Computed values

We ran r2SCAN+D4 on substitutional Cl on the Se site in sodium diselenide (NaSe) (P63/mmc, no. 194) (site fraction 1/16) and found that its total magnetic moment per cell is 1 μ_B and its largest local magnetic moment (spin contribution) is 0.559 μ_B.
We ran r2SCAN+rVV10 on Si substituting for N in P4N3Cl11 (R3) (1 in 6) and found that its total magnetic moment per cell is 1 μ_B and its largest local magnetic moment (spin contribution) is 0.281 μ_B.
We ran r2SCAN on substitutional Ta on the vanadium site in BaRuV2O8 (P-3m1, no. 164) (site fraction 1/6) and found that its total magnetic moment per cell is 6 μ_B and its largest local magnetic moment (spin contribution) is 1.210 μ_B.
We ran HSE06 on a neutral native O interstitial in YScO2 (R-3m, no. 166) (simulation box of 28 atoms) (remark: doubtful) and found that its total magnetic moment per cell is 0.500 μ_B and its largest local magnetic moment (spin contribution) is 0.096 μ_B.
When a neutral Al-site vacancy (site 2 of 2) in GaAl2N3 (P31m, no. 157) (simulation box of 36 atoms) is calculated with PBEsol (remark: doubtful: two programs disagree under PBEsol), the total magnetic moment per cell is 3 μ_B.
We ran LDA+SOC on P substituting for O in rhombohedral LaGaO3 (R-3c) (16.7% P) (remark: doubtful: the moment doesn't fit the electron count, so bands are partly filled on this k-mesh) and found that its total magnetic moment per cell is 0.848 μ_B, its largest local magnetic moment (spin contribution) is 0.257 μ_B and its max. abs. orbital moment on a single atom is 0.001 μ_B.
When substitutional Fe on the Cu site in LaCu3O4 (Pm-3n, no. 223) (site fraction 1/12) is calculated with HSE06, the total magnetic moment per cell is 0.906 μ_B and the largest local magnetic moment (spin contribution) is 3.282 μ_B.
When Hg substituting for Ga (site 2 of 3) in In5Ga3Se5S3 (P3m1) (16.7% Hg) is calculated with BEEF-vdW (remark: doubtful), the total magnetic moment per cell is 0.111 μ_B and the largest local magnetic moment (spin contribution) is 0.030 μ_B.
When substitutional Br on the Te site in MoSTe (P-6m2, no. 187) (site fraction 1/8) is calculated with r2SCAN (remark: doubtful), the total magnetic moment per cell is 0.397 μ_B and the largest local magnetic moment (spin contribution) is 0.088 μ_B.
When substitutional Cu on the Mg site in trirutile magnesium tantalate (site fraction 1/4) is calculated with PBEsol+SOC, the total magnetic moment per cell is 1 μ_B, the largest local magnetic moment (spin contribution) is 0.608 μ_B and the max. abs. orbital moment on a single atom is 0.082 μ_B.
When Cl substituting for F (site 1 of 5) in NaHf2VF11 (C2/m) (1 in 22) is calculated with r2SCAN, the total magnetic moment per cell is 6 μ_B and the largest local magnetic moment (spin contribution) is 2.423 μ_B.
We ran BLYP on substitutional Pb on the Al site in Y2InAlN4 (Pm, no. 6) (site fraction 1/4) and found that its total magnetic moment per cell is 0.926 μ_B and its largest local magnetic moment (spin contribution) is 0.226 μ_B.
When a neutral Co-on-Si antisite in Sr2RhCoSi2 (P-4m2, no. 115) (simulation box of 24 atoms) is calculated with r2SCAN (remark: doubtful), the total magnetic moment per cell is 3.659 μ_B.
When Ga substituting for Sn in SrIn2SnO6 (R3) (1 in 4) is calculated with r2SCAN+D3(BJ), the total magnetic moment per cell is 1 μ_B and the largest local magnetic moment (spin contribution) is 0.225 μ_B.
When substitutional As on the S site in MgZnS2 (P-4m2, no. 115) (site fraction 1/16) is calculated with LDA, the total magnetic moment per cell is 1 μ_B and the largest local magnetic moment (spin contribution) is 0.668 μ_B.
When a neutral Cl-site vacancy (site 2 of 8) in W6PCl17 (Imm2, no. 44) (simulation box of 24 atoms) is calculated with r2SCAN, the total magnetic moment per cell is 3 μ_B and the largest local magnetic moment (spin contribution) is 0.566 μ_B.